formula	space group	system	theory	result
Sn2HfSiO8	Cmm2	-	DFT (PBEsol)	harmonic average of the effective mass of holes over crystal directions 1.647 m_0
Cu$_7$Co$_2$Fe$_3$	P$\bar{4}$m2	pressurized to 8 GPa	DFT (PBE)	net magnetization 0.9 μB per atom